DFT results

Within r2SCAN+rVV10, HF/hydroxylated β-Ga<sub>2</sub>O<sub>3</sub>(010) (HF coverage 1.5 nm⁻², initial terminal OH 5.8 nm⁻², initial bridging OH 5.8 nm⁻²) (cell area 1.37 nm²) is found to have an avg. Bader partial charge, added H on 1 O of 0.64 e and a mean bonded H-O interatomic distance, added H attached to 1 O of 0.979 angstrom. (010)-oriented NiSi (Pnma axes, b shortest) with 14.2 fluorine atoms per square nanometer adsorbed on its previously bare surface (cell area 1.13 nm²) was studied in r2SCAN+rVV10 (remark: a rebuilt layer, which a real surface needn't reach; the starting surface has a lower form), where its avg. Bader partial charge, added F on 1 Si equals -0.86 e and its mean bonded F-Si interatomic distance, added F attached to 1 Si equals 1.592 angstrom. H-terminated Si(111) (one H per top Si atom) with 2.6 HCl per nm² adsorbed (cell area 1.15 nm²) was studied in r2SCAN+rVV10 (remark: a rebuilt layer, which a real surface needn't reach), where its avg. Bader partial charge, added Cl on 1 Si equals -0.77 e and its mean bonded Cl-Si interatomic distance, added Cl attached to 1 Si equals 2.049 angstrom. Ru(0001)-(2×2)-O (0.25 ML, hcp sites) after adsorption of 7.9 Cl/nm² (cell area 1.01 nm²) was studied in r2SCAN+rVV10, where its avg. Bader partial charge, added Cl on 1 Ru equals -0.45 e and its mean bonded Cl-Ru interatomic distance, added Cl attached to 1 Ru equals 2.298 angstrom. Within r2SCAN+rVV10, F-containing amorphous SiO<sub>2</sub> (restructured, HF uptake of 1.4 molecules nm⁻²) (cell area 1.45 nm²) (remark: a rebuilt layer, which a real surface needn't reach; one patch of a glass that a learned potential made) is found to have an avg. Bader partial charge, added F on 1 Si of -0.86 e and a mean bonded F-Si interatomic distance, added F attached to 1 Si of 1.574 angstrom. Within r2SCAN+rVV10, initially bare bixbyite In2O3(111), after replacing 6.8 O per nm² by 2 F each (1.78 nm² cell) (remark: a rebuilt layer, which a real surface needn't reach) is found to have an avg. Bader partial charge, added F on 2 In of -0.76 e and a mean bonded F-In interatomic distance, added F attached to 2 In of 2.153 angstrom. a rearranged form of bare C54-TiSi2(001), after adsorbing 7.7 H per nm² (cell area 1.57 nm²) was studied in r2SCAN+rVV10 (remark: a rebuilt layer, which a real surface needn't reach), where its mean Bader charge (added H bonded to 1 Si and 1 Ti) equals -0.68 e, its mean H-Ti bond length (added H bonded to 1 Si and 1 Ti) equals 1.928 Å and its mean H-Si bond length (added H bonded to 1 Si and 1 Ti) equals 1.643 Å. Within r2SCAN+rVV10, the Cu(100) surface carrying 15.8 adsorbed oxygen atoms per nm², with no termination before adsorption (cell area 1.01 nm²) (remark: a rebuilt layer, which a real surface needn't reach; r2SCAN+rVV10's magnetism here may be an artefact) is found to have an avg. Bader partial charge, added O on 3 Cu of -1.07 e and a mean bonded O-Cu interatomic distance, added O attached to 3 Cu of 1.817 angstrom. a rearranged configuration of a-InGaZnO<sub>4</sub> with surface OH after HF adsorption at 3.4 molecules/nm² (cell area 1.16 nm²) was studied in r2SCAN+rVV10 (remark: a rebuilt layer, which a real surface needn't reach; one patch of a glass that a learned potential made), where its avg. Bader partial charge, added F on 1 Ga equals -0.78 e and its mean bonded F-Ga interatomic distance, added F attached to 1 Ga equals 1.831 angstrom. the Al(110) surface carrying 8.9 adsorbed chlorine atoms per nm², with no termination before adsorption (cell area 0.90 nm²) was studied in r2SCAN+rVV10 (remark: a rebuilt layer, which a real surface needn't reach), where its avg. Bader partial charge, added Cl on 1 Al equals -0.82 e and its mean bonded Cl-Al interatomic distance, added Cl attached to 1 Al equals 2.103 angstrom. Within r2SCAN+rVV10, GaN(0001), with NH2 on three in four of the top Ga atoms and NH3 on the rest, after replacing 2.9 NH2 per nm² by F (1.05 nm² cell) (remark: the polar slab has an unscreened field) is found to have an avg. Bader partial charge, added F on 1 Ga of -0.79 e and a mean bonded F-Ga interatomic distance, added F attached to 1 Ga of 1.831 angstrom. rearranged OH-terminated amorphous Al<sub>2</sub>O<sub>3</sub> with 3.6 OH/nm² replaced by F (cell area 1.11 nm²) was studied in r2SCAN+rVV10 (remark: a rebuilt layer, which a real surface needn't reach; one patch of a glass that a learned potential made), where its avg. Bader partial charge, added F on 1 Al equals -0.88 e and its mean bonded F-Al interatomic distance, added F attached to 1 Al equals 1.687 angstrom. Within r2SCAN+rVV10, initially bare TiN(100), after replacing 5.6 N per nm² by O (0.71 nm² cell) is found to have an avg. Bader partial charge, added O on 5 Ti of -1.46 e and a mean bonded O-Ti interatomic distance, added O attached to 5 Ti of 2.203 angstrom. Within r2SCAN+rVV10, initially bare Si0.5Ge0.5(100), with buckled dimers (p(2×2)), after adsorbing 3.3 HCl per nm² (1.23 nm² cell) (remark: one random arrangement of the alloy) is found to have an avg. Bader partial charge, added Cl on 1 Si of -0.78 e and a mean bonded Cl-Si interatomic distance, added Cl attached to 1 Si of 2.075 angstrom. the Ag(111) surface carrying 3.5 adsorbed iodine atoms per nm², with no termination before adsorption (cell area 0.86 nm²) was studied in r2SCAN+rVV10, where its mean QTAIM charge of added iodine bonded to 3 neighbouring Ag in an fcc hollow equals -0.31 e and its avg. I-Ag bond length (fcc hollow, added I bonded to 3 Ag) equals 2.886 angstrom. Within r2SCAN+rVV10, initially bare β-Si3N4(10-10), after adsorbing 3.0 HF per nm² (1.32 nm² cell) (remark: a rebuilt layer, which a real surface needn't reach) is found to have an avg. Bader partial charge, added F on 1 Si of -0.87 e and a mean bonded F-Si interatomic distance, added F attached to 1 Si of 1.585 angstrom.